Computed values

PBEsol ΔSCF on r²SCAN+rVV10 geometries predicts that a surface Zn atom (bonded to 3 O, and to O of the adsorbate; 1.2 Å below the adsorbate-free surface's top heavy atom) beside the adsorbed product of the step O-Sn(OMe)3* + H2O → O-Sn(OH)(OMe)2* + MeOH (earlier: Sn(OMe)4 monomer binds at O-H and loses OMe as MeOH) on hydroxyl-terminated wurtzite ZnO(0001) with bridging OH at a surface density of 5.6 nm⁻² (areal coverage of 0.92 per square nanometer) (remark: its lab check passed, but had no case like this; the slab has an unscreened polarization field; the slab's own field lowers the top's lines by roughly 0.2 eV against the substrate's; the product may have lower forms) has a core-level Zn 2p3/2 binding-energy shift (relative to the substrate's own line) of 0.22 eV.